Calculated properties

Within DFT-r2SCAN, Ni2HfSb [P63/mmc] (species: O2) is found to have a −ΔE_rxn for O2 uptake of 9.63 eV per molecule and an O2 uptake by weight in the first reaction step of 5.1 %.

Within DFT-r2SCAN, FeCo10B3 [Fm-3m] (species: O2) is found to have a −ΔE_rxn for O2 uptake of 7.71 eV per molecule and an O2 uptake by weight in the first reaction step of 10.6 %.